First-principles data

Ga2AlB2N5 (space group R3m), at 6 GPa by PBEsol -> electron effective mass 0.42 electron masses
Sr2RhNiSi2 (space group P-4m2, tetragonal) by SevenNet-l3i5 (machine-learned potential) -> formation energy -0.7 eV per atom